Simulation summary

HSE06 gives a P_i center in tetragonal AsIn2P [P-4m2, no. 115] a (+1/0) charge transition level above the VBM of 0.75 eV and a (+1/0) charge transition level below the CBM of 0.13 eV.